{"compound": "monoclinic HfO2", "space_group": "P21/c", "system": "C on O's site next to In on Hf's site", "method": "DFT-HSE06", "remark": "the host may rearrange around C_O–In_Hf(+5)", "total spin moment for q = +5 [μ_B]": 0}
{"compound": "monoclinic ZrO₂", "space_group": "P2₁/c, monoclinic", "system": "nearest-neighbor V_Zr–Hᵢ pair", "method": "DFT-HSE06", "total spin moment for q = -3 [μ_B]": 0}
{"compound": "rutile GeO₂", "system": "nearest-neighbor As_Ge–V_O pair", "method": "DFT-HSE06", "total spin moment for q = +3 [μ_B]": 0, "total spin moment for q = +1 [μ_B]": 0, "total spin moment for q = -1 [μ_B]": 0}
{"compound": "rutile SnO₂", "space_group": "P4₂/mnm, tetragonal", "system": "F_O center", "method": "DFT-HSE06", "total spin moment for q = +1 [μ_B]": 0}
{"compound": "hexagonal GaN", "system": "nearest-neighbor As_N–B_Ga pair", "method": "DFT-HSE06", "remark": "As_N–B_Ga(+4) may not be converged", "total spin moment for q = +4 [μ_B]": 0}
{"compound": "zircon-type HfSiO₄", "system": "nearest-neighbor B_Si–La_Hf pair", "method": "DFT-HSE06", "total spin moment for q = 0 [μ_B]": 0, "total spin moment for q = -1 [μ_B]": 1, "total spin moment for q = -2 [μ_B]": 0}
{"compound": "diamond cubic Si", "space_group": "Fd-3m", "system": "vacancy of Si next to interstitial H", "method": "DFT-HSE06", "remark": "another spin is within 0.1 eV", "total spin moment for q = -1 [μ_B]": 2}
{"compound": "diamond-cubic Ge", "space_group": "Fd-3m", "system": "interstitial O", "method": "DFT-HSE06", "total spin moment for q = 0 [μ_B]": 0}
{"compound": "corundum (Al₂O₃)", "system": "nearest-neighbor F_O–Mg_Al pair", "method": "DFT-HSE06", "total spin moment for q = +1 [μ_B]": 1, "total spin moment for q = 0 [μ_B]": 0, "total spin moment for q = -2 [μ_B]": 0}
{"compound": "beta-Si₃N₄", "system": "nearest-neighbor Si_N–Si_N pair", "method": "DFT-HSE06", "total spin moment for q = +2 [μ_B]": 0, "total spin moment for q = 0 [μ_B]": 0, "total spin moment for q = -2 [μ_B]": 0}
{"compound": "bixbyite In₂O₃", "space_group": "Ia3̄, cubic", "system": "Fᵢ center", "method": "DFT-HSE06", "remark": "F_i can rearrange into a lower defect", "total spin moment for q = 0 [μ_B]": 1, "total spin moment for q = -1 [μ_B]": 0}
{"compound": "beta-Ga2O3", "space_group": "C2/m", "system": "C on O's site next to Fe on Ga's site", "method": "DFT-HSE06", "remark": "another spin is within 0.1 eV", "total spin moment for q = -2 [μ_B]": 5}
{"compound": "4H-SiC", "system": "nearest-neighbor Cl_C–Cᵢ pair", "method": "DFT-HSE06", "remark": "Cl_C–C_i(-1) has rearranged away from the named sites", "total spin moment for q = -1 [μ_B]": 0}
{"compound": "InGaZnO₄", "space_group": "P2/m, monoclinic", "system": "nearest-neighbor Si_Ga–V_In pair, chemically ordered alloy", "method": "DFT-HSE06", "remark": "Si_Ga–v_In(+2) can rearrange into a lower defect; the host may rearrange around Si_Ga–v_In(+2); a lower state of Si_Ga–v_In(+2) may be missing; Si_Ga–v_In can rearrange into a lower defect", "total spin moment for q = +2 [μ_B]": 2}
{"compound": "HfZrO₄", "space_group": "Pc, monoclinic", "system": "nearest-neighbor V_Zr–Hᵢ pair, chemically ordered alloy", "method": "DFT-HSE06", "remark": "the host may rearrange around v_Zr–H_i(+2); a lower state of v_Zr–H_i(+2) may be missing", "total spin moment for q = +2 [μ_B]": 1}
{"compound": "wurtzite ZnO", "system": "N_O center", "method": "DFT-HSE06", "total spin moment for q = 0 [μ_B]": 1, "total spin moment for q = -1 [μ_B]": 0}
{"compound": "ZB GaAs", "system": "nearest-neighbor Zn_Ga–V_As pair", "method": "DFT-HSE06", "remark": "the host may rearrange around Zn_Ga–v_As(-2)", "total spin moment for q = -2 [μ_B]": 0}
{"compound": "rutile TiO2", "space_group": "P42/mnm", "system": "Ga on Ti's site", "method": "DFT-HSE06", "remark": "sensitive to the host's soft mode", "total spin moment for q = +1 [μ_B]": 2, "total spin moment for q = 0 [μ_B]": 1, "total spin moment for q = -1 [μ_B]": 0}
{"compound": "α-quartz SiO2", "space_group": "P3221", "system": "As on Si's site next to B on Si's site", "method": "DFT-HSE06", "total spin moment for q = +1 [μ_B]": 1, "total spin moment for q = 0 [μ_B]": 0}
{"compound": "zinc-blende GaP", "space_group": "F-43m", "system": "Te on P's site next to Te on P's site", "method": "DFT-HSE06", "total spin moment for q = +2 [μ_B]": 0}
{"compound": "2H-WSe₂", "system": "nearest-neighbor P_Se–V_Se pair", "method": "DFT-HSE06", "total spin moment for q = 0 [μ_B]": 1, "total spin moment for q = -1 [μ_B]": 0}